{"formula": "pristine cobalt (0001) substrate", "case": "Co atom (in C5H5Co; bonded to 5 C, and to 3 Co of the surface) of the adsorbed product of the step Co(C5H5)(CO)* → Co(C5H5)* + CO* (earlier: CoCp(CO)2 dissociates at its bond to CO), areal coverage of 1.19 per square nanometer", "xc": "RPBE ΔSCF on r2SCAN+rVV10 geometries", "remark": "its lab check passed, but had no case like this; its calibration, in a metal, may not carry over; the product may have lower forms; about the mean of a spin-split line; less sure for a transition metal in a compound", "binding energy of the Co 2p3/2 photoemission line (zero at the Fermi level, calibrated using one measured line) [eV]": 778.25}